Computed values

According to r2SCAN meta-GGA, an Al-for-Zn substitution (site 1 of 2) in Mg₃Cd₂Zn₂O₇ (Cm) (1 of 6 replaced) has a unit-cell edge length a of 10.95 angstrom, a b-axis lattice constant of 3.288 angstrom, a lattice parameter c of 10.07 angstrom, an average bond length at the dopant site (4 nearest neighbors) of 1.790 angstrom and a change in cell volume per atom of -0.402 %. At the r2SCAN+D3(BJ) level, TaTe₂ (R3m) shows a unit-cell edge length a of 3.682 angstrom, a lattice parameter c of 20.79 angstrom, a crystal density of 8.901 g cm⁻³, a mean distance to the closest neighbouring atom of 2.791 angstrom and an avg. interlayer spacing of 6.931 angstrom. Measurements on TaTe2 (C2/m) find a density of 9.4 g/cm³. At the r2SCAN meta-GGA level, an Au-for-Ti substitution in D022 TiAl₃ (I4/mmm) (1 of 9 replaced) shows a unit-cell edge length a of 3.854 angstrom, a lattice parameter c of 8.454 angstrom, an average bond length at the dopant site (12 nearest neighbors) of 2.849 angstrom and a change in cell volume per atom of 0.299 %. According to r2SCAN meta-GGA, a Ba-for-Y substitution in YGaAl₆N₈ (P4̄2m) (1 of 4 replaced) has a unit-cell edge length a of 4.514 angstrom, a lattice parameter c of 9.036 angstrom, an average bond length at the dopant site (4 nearest neighbors) of 2.381 angstrom and a change in cell volume per atom of 1.092 %. At the r2SCAN meta-GGA level, a Sb-for-Se substitution in stannite Cu₂ZnGeSe₄ (1 of 16 replaced) shows a unit-cell edge length a of 5.590 angstrom, a lattice parameter c of 11.30 angstrom, an average bond length at the dopant site (4 nearest neighbors) of 2.542 angstrom and a change in cell volume per atom of 1.353 %. According to r2SCAN meta-GGA, a S-for-Se substitution (5-fold site) in CaY₆Se₈ (Fm3̄m) (12.5% S doping) has a unit-cell edge length a of 11.45 angstrom, an average bond length at the dopant site (5 nearest neighbors) of 2.793 angstrom and a change in cell volume per atom of -1.333 %. At the r2SCAN meta-GGA level, Sn₂Se₃ (Pnma) shows a unit-cell edge length a of 9.564 angstrom, a b-axis lattice constant of 3.943 angstrom, a lattice parameter c of 14.95 angstrom, a crystal density of 5.589 g cm⁻³, a mean distance to the closest neighbouring atom of 2.705 angstrom and a shortest interatomic contact of 2.663 angstrom. According to r2SCAN meta-GGA, Pb substituting for Ga (site 4 of 4) in Ga7P5As2 (Imm2) (1 in 14) has a unit-cell edge length a of 3.919 angstrom, a b-axis lattice constant of 27.85 angstrom, a lattice parameter c of 5.536 angstrom, an average bond length at the dopant site (4 nearest neighbors) of 2.718 angstrom and a change in cell volume per atom of 3.081 %. At the GGA-PBEsol level, BaTeSe₂ (P4mm) shows a unit-cell edge length a of 5.347 angstrom and a lattice parameter c of 4.243 angstrom. At the r2SCAN meta-GGA level, an Ir-for-In substitution in delafossite CuInO₂ (1 of 7 replaced) shows a unit-cell edge length a of 3.295 angstrom, a lattice parameter c of 17.28 angstrom, an average bond length at the dopant site (6 nearest neighbors) of 2.082 angstrom and a change in cell volume per atom of -1.542 %. According to r2SCAN meta-GGA, an Ir-for-Rh substitution (site 1 of 2) in RhSi₃As₂ (P1) (1 of 6 replaced) has a unit-cell edge length a of 5.243 angstrom, a b-axis lattice constant of 5.689 angstrom, a lattice parameter c of 7.758 angstrom, an average bond length at the dopant site (6 nearest neighbors) of 2.458 angstrom and a change in cell volume per atom of 0.054 %. According to GGA-PBEsol, EuSeO3Cl (Pnma) has a unit-cell edge length a of 7.190 angstrom, a b-axis lattice constant of 7.095 angstrom and a lattice parameter c of 8.940 angstrom. According to r2SCAN meta-GGA, ZrCuGe (I4/mmm) has a unit-cell edge length a of 3.802 angstrom and a lattice parameter c of 13.55 angstrom. At the r2SCAN meta-GGA level, Ca substituting for Hf in Hf2Ge (I4/mcm) (1 in 16) shows a unit-cell edge length a of 6.631 angstrom, a lattice parameter c of 5.308 angstrom, an average bond length at the dopant site (15 nearest neighbors) of 3.256 angstrom and a change in cell volume per atom of 1.873 %. At the r2SCAN meta-GGA level, BaNi2Ge (R-3m) shows a unit-cell edge length a of 4.129 angstrom, a lattice parameter c of 16.63 angstrom, a crystal density of 6.643 g cm⁻³, a mean distance to the closest neighbouring atom of 2.579 angstrom and a shortest interatomic contact of 2.406 angstrom. According to GGA-PBEsol, an As-for-Se substitution (next to 1 Mn, 1 Nb and 2 V) in NbVMnSe₄ (P1) (1 of 16 replaced) has a unit-cell edge length a of 6.785 angstrom, a b-axis lattice constant of 6.863 angstrom, a lattice parameter c of 7.062 angstrom, an average bond length at the dopant site (4 nearest neighbors) of 2.476 angstrom and a change in cell volume per atom of -0.739 %.